Calculated properties

Within PET-OMat-S (machine-learned potential), tetragonal TaPt₁₄Cu (P4/mmm) is found to have a bulk modulus K of 239 GPa.
rhombohedral Sc₂BiTe (R-3m) was studied in PET-MAD-S 1.6 (machine-learned potential), where its bulk modulus K equals 59 GPa.
Within PBEsol, tetragonal Ti₂NbSb (P4/mmm) is found to have a bulk modulus K of 140 GPa.
tetragonal Nb₂MnSi₂ (P4/mbm) was studied in PBEsol (remark: not the ground state), where its bulk modulus K equals 191 GPa.
Within PET-OMAD-S (machine-learned potential), orthorhombic InAlBSb₃ (Imm2) is found to have a bulk modulus K of 58 GPa.
cubic CuMn₂S₄ (Fd-3m) was studied in PBEsol, where its bulk modulus K equals 114 GPa.
Within EAM (force field), orthorhombic ordered Zr₀.₂₅Ti₀.₇₅Ni₂ (Immm) (remark: doubtful: it relaxed to a cell whose proportions differ from the given one's by over 8%) is found to have a bulk modulus K of 133 GPa.
triclinic Mg₃Mn₂SnBr₁₈ (P-1) was studied in MACE-MPA-0 (machine-learned potential), where its bulk modulus K equals 17 GPa.
orthorhombic TaPd₂Au (Fmmm) was studied in HSE06, where its bulk modulus K equals 222 GPa.
Within PBEsol, triclinic BaSrIrBiO₆ (P1) is found to have a bulk modulus K of 129 GPa.
cubic ordered Sr₃Al₀.₅In₀.₅O (Fm-3m) was studied in r2SCAN, where its bulk modulus K equals 43 GPa.
monoclinic Au₅Ag₂ (C2/c) was studied in EAM (force field), where its bulk modulus K equals 148 GPa.
Within PBEsol, rhombohedral Fe₄CoAl₂ (R-3m) is found to have a bulk modulus K of 179 GPa.
tetragonal Zr₃Pd₅ (P4/mmm) was studied in PBEsol, where its bulk modulus K equals 167 GPa.
tetragonal CaRhP (I4₁md) was studied in PBEsol, where its bulk modulus K equals 110 GPa.
Within PBEsol, tetragonal CuAl₂AsSe₂ (I-4m2) is found to have a bulk modulus K of 73 GPa.
Within PBEsol, trigonal VW₃CN₃ (P3m1) is found to have a bulk modulus K of 385 GPa.
hexagonal Sc₆ZnSb₂ (P-62m) was studied in SevenNet-0 (machine-learned potential), where its bulk modulus K equals 64 GPa.
Fe5SiGe2 (I4/mmm) was studied in MACE-MPA-0 (machine-learned potential), where its bulk modulus K equals 187 GPa.
monoclinic Ga₂STe₂ (Cm) was studied in r2SCAN, where its bulk modulus K equals 28 GPa.
trigonal ScPd₂In₂ (P-3m1) was studied in PET-OMAD-S (machine-learned potential), where its bulk modulus K equals 103 GPa.
Within SevenNet-0 (machine-learned potential), MgZrRuRh (F-43m) is found to have a bulk modulus K of 158 GPa.
orthorhombic Sc₅Rh₆Ga (Immm) was studied in MACE-MPA-0 (machine-learned potential), where its bulk modulus K equals 144 GPa.
Within PET-OMat-S (machine-learned potential), triclinic NaLiMnI₃Br (P1) is found to have a bulk modulus K of 7 GPa.
Ti4WCo3 (P4/mmm) was studied in PBEsol, where its bulk modulus K equals 195 GPa.
tetragonal Ti₂PtNi₂ (P4/mbm) was studied in PET-OMat-S (machine-learned potential), where its bulk modulus K equals 182 GPa.
Within PET-OMat-S (machine-learned potential), monoclinic ordered PbSn₂Zn₀.₅Hg₀.₅Se₄ (C2/m) is found to have a bulk modulus K of 48 GPa.
Within LDA, tetragonal AgZnCdAlS₄ (I-4) is found to have a bulk modulus K of 79 GPa.
tetragonal BaIrGe (P4/nmm) was studied in PBEsol, where its bulk modulus K equals 26 GPa.
tetragonal Sc₅ZrIn₄ (P4/mmm) was studied in MACE-MPA-0 (machine-learned potential) (remark: doubtful: it relaxed to a cell whose proportions differ from the given one's by over 8%), where its bulk modulus K equals 65 GPa.
Within PET-OMAD-S (machine-learned potential), tetragonal LiYS₂ (I4₁/amd) is found to have a bulk modulus K of 58 GPa.
Within HSE06, monoclinic Cs₂ZnSnTeSe₃ (Cm) is found to have a bulk modulus K of 18 GPa.